Computed values

(Pb, H) co-doped anatase TiO2 (1 Pb_Ti + 2 H_i in 16 f.u.), lowest arrangement found, stress-free, space group C2 by r²SCAN+rVV10 (remark: not checked against measurements) → shortest lattice constant 3.765 Å, middle lattice constant 3.765 Å, longest lattice constant 10.102 Å, volume per formula unit 35.80 Å³, largest displacement from an ideal site 0.90 Å
wurtzite CaO with 1 Zn on Ca sites in a 16-formula-unit supercell, stress-free, space group Pm by r²SCAN+rVV10 (remark: not checked against measurements; the wurtzite cell's phonons weren't tested) → shortest lattice constant 3.924 Å, middle lattice constant 3.930 Å, longest lattice constant 4.753 Å, volume per formula unit 31.72 Å³, largest displacement from an ideal site 0.68 Å
anatase TiO2:La,Cl (1 La replacing Ti, 1 Cl replacing O, 16-formula-unit cell), lowest arrangement found, stress-free, space group P1 by r²SCAN+rVV10 (remark: not checked against measurements) → shortest lattice constant 3.774 Å, middle lattice constant 3.833 Å, longest lattice constant 10.365 Å, volume per formula unit 37.46 Å³, largest displacement from an ideal site 0.83 Å
α-PbO2-structured TiO2 with 3 Ta_Ti and 1 Li_Ti substitutions in 16 formula units, lowest arrangement found, stress-free, space group C2 by r²SCAN+rVV10 (remark: not checked against measurements; the α-PbO2-type cell's phonons weren't tested) → shortest lattice constant 4.571 Å, middle lattice constant 4.930 Å, longest lattice constant 5.541 Å, volume per formula unit 31.22 Å³, largest displacement from an ideal site 0.12 Å